First-principles data

When ZnMg$_3$Si$_2$O$_8$ in R-3m is calculated with rigid-ion Morse (force field), the lowest optical phonon at the zone centre (negative if imaginary) is 169.5 cm⁻¹. We ran SevenNet-0 (machine-learned potential) on Ga$_5$InP$_5$Sb in P3m1 (-1.2% biaxial strain in the (0001) plane) and found that its lowest optical phonon at the zone centre (negative if imaginary) is 29.86 cm⁻¹. We ran DFT (PBEsol) on Ga$_4$V$_2$Ti in I4/mmm and found that its lowest optical phonon at the zone centre (negative if imaginary) is 101.8 cm⁻¹. Measurements on SiO2 (amorphous, fused silica) at ambient pressure find a refractive index of 1.45 (visible). Measurements on SiO2 (phase not stated) at ambient pressure find an electronic permittivity of 2.3 (square of refractive index). When SiO2 in P21 (at 16 GPa) is calculated with r2SCAN meta-GGA, the lowest optical phonon at the zone centre (negative if imaginary) is 52.36 cm⁻¹, the mean electronic relative permittivity is 2.548 and the long-wavelength refractive index (mean over directions) is 1.596.